Computed values

According to r2SCAN meta-GGA, tetragonal Zn2Rh4ZrHf in No. 123 has a wavelength of the reflectance dip of 530 nm and a reflectivity at the bottom of the spectral dip of 32 %.
According to r2SCAN meta-GGA, monoclinic InRh6Ti5 in No. 10 has a C44 of 59.1 GPa, a C55 of 71.1 GPa, a C66 of 71.0 GPa, a C15 of -13.5 GPa, a C25 of 27.0 GPa and a C35 of -9.2 GPa.